DFT results

| Crystal | Case | Functional | Remark | Result |
|---|---|---|---|---|
| In-Zn-O in the amorphous phase (In:Zn at. ratio 1:3) | In atom (bonded to 4 O; 2.80 Å from the defect) at interstitial H (charge -1; as a hydroxyl; nearest metals Zn at 2.3 Å, Zn at 2.4 Å, Zn at 2.4 Å, In at 2.7 Å and Zn at 2.8 Å) | LAK on r²SCAN geometries | such values missed their lab check, which had only other elements; a learned potential made the glass; it may ionize in a larger cell; metals trap two of the electrons, and in HSE06 such forms are almost never as stable as charge +1; includes a lasting rearrangement of the glass; the sign means little, as η is near 1 | quadrupole coupling constant C_Q of ¹¹⁵In -159 MHz |
| In-Zn-O in the amorphous phase (In:Zn at. ratio 2:1) | In atom (bonded to 6 O at 2.01 to 2.58 Å), defect-free, quenched sample 8 | DFT-r2SCAN | such values missed their lab check, which had only other elements; a learned potential made the glass; the sign means little, as η is near 1 | quadrupole coupling constant C_Q of ¹¹⁵In -340 MHz; quadrupole asymmetry parameter η 0.92 |
| amorphous In-Ga oxide (In:Ga = 2:1) | In atom (with a share of the trapped electrons; neighbours O at 2.07, 2.19, 2.25, 2.29 and 2.43 Å; nearest metal In at 2.86 Å; 2.15 Å from the defect) at an O vacancy holding one H (charge -1; as H on metal; the missing O was bonded to 3 In and 1 Ga; nearest metals In at 1.9 Å, Ga at 2.1 Å, In at 2.1 Å, In at 2.6 Å and In at 3.3 Å) | LAK on r²SCAN geometries | such values missed their lab check, which had only other elements; a learned potential made the glass; the structure isn't a minimum in HSE06; it may ionize in a larger cell; metals trap two of the electrons, and in HSE06 such forms are almost never as stable as charge +1 | quadrupole coupling constant C_Q of ¹¹⁵In -233 MHz; quadrupole asymmetry parameter η 0.74 |
| a-InGaZnO (In:Ga:Zn = 5:1:6) | In atom (bonded to 5 O at 2.05 to 2.17 Å), defect-free, quenched sample 5 | HSE06 on r²SCAN geometries | such values missed their lab check, which had only other elements; a learned potential made the glass | quadrupole coupling constant C_Q of ¹¹⁵In 218 MHz |